DFT results

According to GGA-PBEsol, the band of the bend of OH bonded to Si (mixed with the Si-O stretch of OH bonded to Si; one mode per cell) at the reacting site after the step O-HfCl3* + H2S → O-HfCl2(SH)* + HCl (earlier: HfCl4 binds at O-H and loses Cl as HCl) on SiO₂(101) (α-cristobalite, 4.9 single silanols/nm²) (1.6 nm² per periodic cell) (remark: not checked against measurements; the product may have lower forms; rough, from few k-points) has an infrared intensity (per cell, summed over both in-plane directions) of 120 km/mol.